1. Ni2GeP (Pbcm): r2SCAN meta-GGA L* 81, a* coordinate in CIELAB color space -2, b* coordinate in CIELAB colour space 11, chroma C* 11
2. tetragonal SnAlPt2Sr (P4/nmm): r2SCAN meta-GGA L* 80, a* coordinate in CIELAB color space 3, b* coordinate in CIELAB colour space 12, chroma C* 12
3. Ag6Zn6Sn (Immm): r2SCAN meta-GGA L* 90, a* coordinate in CIELAB color space 0.00, b* coordinate in CIELAB colour space 0.00, chroma C* 0.00
4. Mg2NiAg (P4/mmm): r2SCAN meta-GGA L* 80, a* coordinate in CIELAB color space 5, b* coordinate in CIELAB colour space -9, chroma C* 10
5. tetragonal GaZn2Pd4Ti (P4/mmm): r2SCAN meta-GGA L* 79, a* coordinate in CIELAB color space -3, b* coordinate in CIELAB colour space 5, chroma C* 6
6. orthorhombic ZnIr5Sc6 (Immm): r2SCAN meta-GGA L* 75, a* coordinate in CIELAB color space 6, b* coordinate in CIELAB colour space 18, chroma C* 19
7. rhombohedral Pt9La2Ca (R-3m): r2SCAN meta-GGA L* 80, a* coordinate in CIELAB color space 0.00, b* coordinate in CIELAB colour space 5, chroma C* 5
8. hexagonal AlCe5 (P6/mmm): r2SCAN meta-GGA L* 84, a* coordinate in CIELAB color space -1, b* coordinate in CIELAB colour space 3, chroma C* 3
9. orthorhombic Ir2LaSi4 (Pnma): r2SCAN meta-GGA L* 73, a* coordinate in CIELAB color space 0.00, b* coordinate in CIELAB colour space -3, chroma C* 3
10. TiAsTe (Immm): r2SCAN meta-GGA L* 75, a* coordinate in CIELAB color space 2, b* coordinate in CIELAB colour space -3, chroma C* 4
11. tetragonal In9LaCa2 (P4/mmm): r2SCAN meta-GGA L* 92, a* coordinate in CIELAB color space -1, b* coordinate in CIELAB colour space 2, chroma C* 2
12. Zr4Ge2CN (P-3m1): r2SCAN meta-GGA L* 76, a* coordinate in CIELAB color space -1, b* coordinate in CIELAB colour space -2, chroma C* 3
13. hexagonal TiYGe3 (P6_3/mmc): r2SCAN meta-GGA L* 76, a* coordinate in CIELAB color space -1, b* coordinate in CIELAB colour space -3, chroma C* 3
14. orthorhombic Al3Zn3Zr2 (Pmmm): r2SCAN meta-GGA L* 76, a* coordinate in CIELAB color space -2, b* coordinate in CIELAB colour space -1, chroma C* 2
15. tetragonal Pd2LaP2 (I4/mmm): r2SCAN meta-GGA L* 71, a* coordinate in CIELAB color space 0.00, b* coordinate in CIELAB colour space -1, chroma C* 1
16. tetragonal InZn4Ni5 (P4/mmm): r2SCAN meta-GGA L* 77, a* coordinate in CIELAB color space -2, b* coordinate in CIELAB colour space 19, chroma C* 19
17. hexagonal RuTaAs (P-6m2): r2SCAN meta-GGA L* 79, a* coordinate in CIELAB color space -2, b* coordinate in CIELAB colour space -4, chroma C* 4
18. tetragonal ZnLaCa2 (I4/mmm): r2SCAN meta-GGA L* 84, a* coordinate in CIELAB color space -1, b* coordinate in CIELAB colour space 8, chroma C* 8
19. orthorhombic SnGaZnSc (Pmmm): r2SCAN meta-GGA L* 86, a* coordinate in CIELAB color space -2, b* coordinate in CIELAB colour space 2, chroma C* 3
20. ZrMn3Rh4 (Im-3m): r2SCAN meta-GGA L* 77, a* coordinate in CIELAB color space -1, b* coordinate in CIELAB colour space 3, chroma C* 3
21. rhombohedral Ga3Au6Sr2 (R-3c): r2SCAN meta-GGA L* 83, a* coordinate in CIELAB color space 1, b* coordinate in CIELAB colour space 5, chroma C* 5
22. monoclinic Ni3Sb2Te2 (C2/m): r2SCAN meta-GGA L* 81, a* coordinate in CIELAB color space 2, b* coordinate in CIELAB colour space 7, chroma C* 7
23. orthorhombic BiSc4S2 (Cmcm): r2SCAN meta-GGA L* 71, a* coordinate in CIELAB color space 3, b* coordinate in CIELAB colour space 11, chroma C* 11
24. monoclinic LiSbPo2 (C2/c): r2SCAN+rVV10 L* 86, a* coordinate in CIELAB color space -3, b* coordinate in CIELAB colour space 2, chroma C* 4